Computed values

## AgIn7 in P-6m2, No. 187
DFT (LDA) results
remark: doubtful: the cell and its end members may not have kept one structure
mixing energy relative to Ag and In in the P63/mmc structure: 46.79 meV/atom